compound	symmetry	functional	theoretical electronic band gap [eV]
Ba2La6O11	R-3m, No. 166	r²SCAN+rVV10	3.1
FeCH3PO3·H2O	Pc, No. 7	HSE06 hybrid DFT	4.1